DFT results

Crystal; Method; Hf-Si distance (new bond in the first product) [Å]; Hf-Si Mayer bond order (new bond in the first product); Hirshfeld charge on the Hf in the first product [e]; H-N distance (new bond in the second product) [Å]; H-N Mayer bond order (new bond in the second product)
gas-phase silylation reaction Hf(N(CH₃)₂)4 + SiHCl₃ → Hf(N(CH₃)₂)3(SiCl₃) + HN(CH₃)₂; ωB97X-D3(BJ); 2.72; 0.83; 0.59; 1.01; 0.98